Calculated properties

Q: What does PET-OMAD-S (machine-learned potential) give for LiAgNb2O6 (R3)?
A: The AgNbO$_3$–LiNbO$_3$ mixing energy (R$\bar{3}$ endmembers as reference) is 12.08 meV per atom.